Within r²SCAN with half a core hole, a random O atom in amorphous In-Ga-Zn oxide (In:Ga:Zn = 2:3:1) (defect-free) (remark: such values missed their lab check; a learned potential made the glass) is found to have an onset of the O K-edge absorption (where the cross-section reaches 0.25 Mb, with 1 eV broadening, calibrated to ZnO's measured peak, mean over the 4 sites where it's bonded to 3 Ga) of 533.27 eV, an onset of the O K-edge absorption (where the cross-section reaches 0.25 Mb, with 1 eV broadening, calibrated to ZnO's measured peak, mean over the 9 sites where it's bonded to 2 In and 1 Ga) of 531.88 eV, an onset of the O K-edge absorption (where the cross-section reaches 0.25 Mb, with 1 eV broadening, calibrated to ZnO's measured peak, mean over the 3 sites where it's bonded to 2 In and 2 Ga) of 532.26 eV, an onset of the O K-edge absorption (where the cross-section reaches 0.25 Mb, with 1 eV broadening, calibrated to ZnO's measured peak, mean over the 6 sites where it's bonded to 2 In, 1 Ga and 1 Zn) of 531.90 eV, an onset of the O K-edge absorption (where the cross-section reaches 0.25 Mb, with 1 eV broadening, calibrated to ZnO's measured peak, mean over the 13 sites where it's bonded to 1 In and 2 Ga) of 532.32 eV and an onset of the O K-edge absorption (where the cross-section reaches 0.25 Mb, with 1 eV broadening, calibrated to ZnO's measured peak, mean over the 4 sites where it's bonded to 1 In, 2 Ga and 1 Zn) of 532.72 eV.
Within LAK with a full core hole on r²SCAN geometries, an O atom (neighbours Zn at 1.96 Å (which has 4 O), Zn at 1.99 Å (4 O), In at 2.12 Å (5 O), Zn at 2.19 Å (5 O)) in non-crystalline In-Zn oxide of metal composition In:Zn = 1:5 (sample from quench run 1, no defects, structurally rearranged to lower energy, line broadening of 1 eV, absolute energy scale set by the measured peak of ZnO) (remark: such values missed their lab check; a learned potential made the glass) is found to have an onset of the O K-edge absorption (where the cross-section reaches 0.25 Mb) of 531.40 eV, a centroid of the O K-edge absorption (over 528 to 548 eV) of 538.28 eV, a peak energy of the O K-edge absorption (1st of 3 peaks) of 534.0 eV, a peak energy of the O K-edge absorption (2nd of 3 peaks) of 538.1 eV and a peak energy of the O K-edge absorption (3rd of 3 peaks) of 546.9 eV.
An O atom (neighbours Zn at 1.97 Å (which has 4 O), In at 2.10 Å (5 O), In at 2.20 Å (6 O)) in amorphous indium gallium zinc oxide with an atomic ratio of In:Ga:Zn = 3:1:1 (no defects, quench #5, broadening = 1 eV, energy calibrated to expt. ZnO peak) was studied in LAK with a full core hole on r²SCAN geometries (remark: such values missed their lab check; a learned potential made the glass), where its onset of the O K-edge absorption (where the cross-section reaches 0.25 Mb) equals 531.41 eV, its centroid of the O K-edge absorption (over 528 to 548 eV) equals 538.00 eV, its peak energy of the O K-edge absorption (1st of 2 peaks) equals 534.1 eV and its peak energy of the O K-edge absorption (2nd of 2 peaks) equals 538.2 eV.
An O atom (neighbours Ga at 1.86 Å (which has 4 O), Ga at 1.90 Å (4 O), Zn at 2.03 Å (4 O), Zn at 2.27 Å (4 O)) in InGaZnO4 (amorphous, low density, 5.24 g/cm³) (no defects, quench #7, broadening = 1 eV, energy calibrated to expt. ZnO peak) was studied in r²SCAN with a full core hole (remark: such values missed their lab check; a learned potential made the glass), where its onset of the O K-edge absorption (where the cross-section reaches 0.25 Mb) equals 533.02 eV, its centroid of the O K-edge absorption (over 528 to 548 eV) equals 538.60 eV, its peak energy of the O K-edge absorption (1st of 3 peaks) equals 535.4 eV, its peak energy of the O K-edge absorption (2nd of 3 peaks) equals 538.2 eV and its peak energy of the O K-edge absorption (3rd of 3 peaks) equals 546.5 eV.
An O atom (neighbours Ga at 1.88 Å (which has 4 O), Zn at 1.97 Å (4 O), Zn at 2.01 Å (3 O), Zn at 2.03 Å (4 O); 3.19 Å from the defect) at an O vacancy (charge +2; the missing O was bonded to 2 Ga and 1 Zn; nearest metals Zn at 2.3 Å, Ga at 2.9 Å, Ga at 2.9 Å, Zn at 3.0 Å and Zn at 3.2 Å) in non-crystalline Ga-Zn oxide of metal composition Ga:Zn = 1:5 (1 eV line broadening, absolute energy scale set by the measured peak of ZnO) was studied in r²SCAN with a full core hole (remark: such values missed their lab check; a learned potential made the glass; includes a lasting rearrangement of the glass), where its onset of the O K-edge absorption (where the cross-section reaches 0.25 Mb) equals 532.40 eV, its centroid of the O K-edge absorption (over 528 to 548 eV) equals 538.74 eV, its peak energy of the O K-edge absorption (1st of 3 peaks) equals 534.0 eV, its peak energy of the O K-edge absorption (2nd of 3 peaks) equals 538.3 eV and its peak energy of the O K-edge absorption (3rd of 3 peaks) equals 540.7 eV.
An O atom (neighbours In at 2.07 Å (which has 7 O), In at 2.20 Å (6 O), In at 2.22 Å (6 O), In at 2.44 Å (6 O)) in non-crystalline In-Ga oxide of metal composition In:Ga = 2:1 (no defects, quench #8, broadening = 1 eV, energy calibrated to expt. ZnO peak) was studied in LAK with a full core hole on r²SCAN geometries (remark: such values missed their lab check; a learned potential made the glass), where its onset of the O K-edge absorption (where the cross-section reaches 0.25 Mb) equals 531.14 eV, its centroid of the O K-edge absorption (over 528 to 548 eV) equals 538.38 eV, its peak energy of the O K-edge absorption (1st of 3 peaks) equals 532.8 eV, its peak energy of the O K-edge absorption (2nd of 3 peaks) equals 537.1 eV and its peak energy of the O K-edge absorption (3rd of 3 peaks) equals 539.5 eV.
Within LAK with a full core hole on r²SCAN geometries, an O atom (neighbours Ga at 1.83 Å (which has 4 O), Ga at 1.86 Å (4 O), In at 2.17 Å (5 O); 2.64 Å from the defect) at an O vacancy (charge 0; the missing O was bonded to 2 In and 2 Ga; nearest metals Ga at 1.5 Å, In at 1.8 Å, In at 2.2 Å, Ga at 2.5 Å and Ga at 3.7 Å) in non-crystalline In-Ga oxide of metal composition In:Ga = 1:2 (1 eV line broadening, absolute energy scale set by the measured peak of ZnO) (remark: such values missed their lab check; a learned potential made the glass) is found to have an onset of the O K-edge absorption (where the cross-section reaches 0.25 Mb) of 532.52 eV, a centroid of the O K-edge absorption (over 528 to 548 eV) of 538.31 eV, a peak energy of the O K-edge absorption (1st of 3 peaks) of 534.1 eV, a peak energy of the O K-edge absorption (2nd of 3 peaks) of 535.6 eV and a peak energy of the O K-edge absorption (3rd of 3 peaks) of 539.9 eV.
An O atom (of a hydroxyl; neighbours Ga at 1.85 Å (which has 4 O), Zn at 2.12 Å (4 O); H at 0.982 Å; 0.98 Å from the defect) at interstitial H (charge +1; as a hydroxyl; nearest metals Ga at 2.3 Å, Zn at 2.4 Å, Zn at 2.8 Å, Ga at 3.0 Å and Ga at 3.3 Å) in amorphous Ga-Zn oxide (Ga:Zn = 5:1) (1 eV broadening, energy scale calibrated to ZnO's measured peak) was studied in r²SCAN with a full core hole (remark: such values missed their lab check; a learned potential made the glass), where its onset of the O K-edge absorption (where the cross-section reaches 0.25 Mb) equals 533.80 eV, its centroid of the O K-edge absorption (over 528 to 548 eV) equals 539.33 eV, its peak energy of the O K-edge absorption (1st of 2 peaks) equals 537.7 eV and its peak energy of the O K-edge absorption (2nd of 2 peaks) equals 539.9 eV.
Within r²SCAN with a full core hole, an O atom (neighbours Ga at 1.88 Å (which has 3 O), In at 2.05 Å (5 O), In at 2.18 Å (6 O); 2.96 Å from the defect) at an O vacancy (charge 0; the missing O was bonded to 1 In, 1 Ga and 1 Zn; nearest metals Ga at 1.4 Å, Zn at 1.6 Å, In at 2.1 Å, Zn at 3.3 Å and Zn at 3.4 Å) in amorphous indium gallium zinc oxide with an atomic ratio of In:Ga:Zn = 5:1:3 (1 eV line broadening, absolute energy scale set by the measured peak of ZnO) (remark: such values missed their lab check; a learned potential made the glass) is found to have an onset of the O K-edge absorption (where the cross-section reaches 0.25 Mb) of 531.77 eV, a centroid of the O K-edge absorption (over 528 to 548 eV) of 538.20 eV, a peak energy of the O K-edge absorption (1st of 3 peaks) of 533.4 eV, a peak energy of the O K-edge absorption (2nd of 3 peaks) of 536.9 eV and a peak energy of the O K-edge absorption (3rd of 3 peaks) of 543.8 eV.
An O atom (of a hydroxyl; neighbours Zn at 1.97 Å (which has 4 O), Zn at 2.08 Å (5 O), Zn at 2.21 Å (5 O); H at 0.976 Å; 0.98 Å from the defect) at interstitial H (charge +1; as a hydroxyl; nearest metals Zn at 2.4 Å, Zn at 2.5 Å, Zn at 2.5 Å, Zn at 2.7 Å and In at 3.2 Å) in amorphous indium gallium zinc oxide with an atomic ratio of In:Ga:Zn = 1:1:4 (1 eV line broadening, absolute energy scale set by the measured peak of ZnO) was studied in LAK with a full core hole on r²SCAN geometries (remark: such values missed their lab check; a learned potential made the glass), where its onset of the O K-edge absorption (where the cross-section reaches 0.25 Mb) equals 533.53 eV, its centroid of the O K-edge absorption (over 528 to 548 eV) equals 539.06 eV, its peak energy of the O K-edge absorption (1st of 2 peaks) equals 536.4 eV and its peak energy of the O K-edge absorption (2nd of 2 peaks) equals 540.3 eV.
An O atom (neighbours In at 2.06 Å (which has 5 O), In at 2.10 Å (5 O), In at 2.18 Å (5 O)) in non-crystalline In-Zn oxide of metal composition In:Zn = 5:1 (no defects, quench #2, broadening = 1 eV, energy calibrated to expt. ZnO peak) was studied in LAK with a full core hole on r²SCAN geometries (remark: such values missed their lab check; a learned potential made the glass), where its onset of the O K-edge absorption (where the cross-section reaches 0.25 Mb) equals 530.90 eV, its centroid of the O K-edge absorption (over 528 to 548 eV) equals 538.62 eV, its peak energy of the O K-edge absorption (1st of 4 peaks) equals 532.3 eV, its peak energy of the O K-edge absorption (2nd of 4 peaks) equals 538.6 eV, its peak energy of the O K-edge absorption (3rd of 4 peaks) equals 542.5 eV and its peak energy of the O K-edge absorption (4th of 4 peaks) equals 547.0 eV.
An O atom (neighbours Zn at 1.91 Å (which has 4 O), In at 2.11 Å (6 O), In at 2.14 Å (6 O)) in amorphous indium gallium zinc oxide with an atomic ratio of In:Ga:Zn = 10:1:1 (no defects, quench #6, broadening = 1 eV, energy calibrated to expt. ZnO peak) was studied in LAK with a full core hole on r²SCAN geometries (remark: such values missed their lab check; a learned potential made the glass), where its onset of the O K-edge absorption (where the cross-section reaches 0.25 Mb) equals 531.24 eV, its centroid of the O K-edge absorption (over 528 to 548 eV) equals 538.14 eV, its peak energy of the O K-edge absorption (1st of 3 peaks) equals 533.1 eV, its peak energy of the O K-edge absorption (2nd of 3 peaks) equals 537.8 eV and its peak energy of the O K-edge absorption (3rd of 3 peaks) equals 545.9 eV.
An O atom (neighbours Ga at 1.78 Å (which has 4 O), Ga at 1.79 Å (4 O); 3.26 Å from the defect) at an O vacancy (charge 0; the missing O was bonded to 1 In and 2 Ga; nearest metals Ga at 1.4 Å, In at 2.0 Å, Ga at 2.7 Å, Ga at 2.9 Å and Ga at 3.3 Å) in non-crystalline In-Ga oxide of metal composition In:Ga = 1:5 (1 eV line broadening, absolute energy scale set by the measured peak of ZnO) was studied in LAK with a full core hole on r²SCAN geometries (remark: such values missed their lab check; a learned potential made the glass), where its onset of the O K-edge absorption (where the cross-section reaches 0.25 Mb) equals 531.31 eV, its centroid of the O K-edge absorption (over 528 to 548 eV) equals 538.59 eV, its peak energy of the O K-edge absorption (1st of 3 peaks) equals 534.6 eV, its peak energy of the O K-edge absorption (2nd of 3 peaks) equals 541.8 eV and its peak energy of the O K-edge absorption (3rd of 3 peaks) equals 547.2 eV.
An O atom (neighbours Ga at 1.85 Å (which has 4 O), Ga at 1.85 Å (4 O), Zn at 2.02 Å (4 O)) in non-crystalline Ga-Zn oxide of metal composition Ga:Zn = 2:1 (no defects, quench #4, broadening = 1 eV, energy calibrated to expt. ZnO peak) was studied in LAK with a full core hole on r²SCAN geometries (remark: such values missed their lab check; a learned potential made the glass), where its onset of the O K-edge absorption (where the cross-section reaches 0.25 Mb) equals 532.27 eV, its centroid of the O K-edge absorption (over 528 to 548 eV) equals 538.79 eV, its peak energy of the O K-edge absorption (1st of 3 peaks) equals 534.2 eV, its peak energy of the O K-edge absorption (2nd of 3 peaks) equals 538.3 eV and its peak energy of the O K-edge absorption (3rd of 3 peaks) equals 546.3 eV.
Within r²SCAN with half a core hole, an O atom (neighbours Ga at 1.85 Å (which has 4 O), In at 2.02 Å (5 O), In at 2.09 Å (5 O)) in amorphous indium gallium zinc oxide with an atomic ratio of In:Ga:Zn = 4:1:1 (sample from quench run 6, no defects, structurally rearranged to lower energy, line broadening of 1 eV, absolute energy scale set by the measured peak of ZnO) (remark: such values missed their lab check; a learned potential made the glass) is found to have an onset of the O K-edge absorption (where the cross-section reaches 0.25 Mb) of 531.78 eV, a centroid of the O K-edge absorption (over 528 to 548 eV) of 538.91 eV, a peak energy of the O K-edge absorption (1st of 4 peaks) of 534.5 eV, a peak energy of the O K-edge absorption (2nd of 4 peaks) of 537.6 eV, a peak energy of the O K-edge absorption (3rd of 4 peaks) of 539.8 eV and a peak energy of the O K-edge absorption (4th of 4 peaks) of 545.3 eV.
Within r²SCAN with a full core hole, an O atom (neighbours Ga at 1.84 Å (which has 5 O), In at 2.03 Å (5 O), In at 2.15 Å (6 O)) in amorphous indium gallium zinc oxide with an atomic ratio of In:Ga:Zn = 3:2:1 (no defects, quench #4, broadening = 1 eV, energy calibrated to expt. ZnO peak) (remark: such values missed their lab check; a learned potential made the glass) is found to have an onset of the O K-edge absorption (where the cross-section reaches 0.25 Mb) of 532.13 eV, a centroid of the O K-edge absorption (over 528 to 548 eV) of 538.43 eV, a peak energy of the O K-edge absorption (1st of 2 peaks) of 533.9 eV and a peak energy of the O K-edge absorption (2nd of 2 peaks) of 536.8 eV.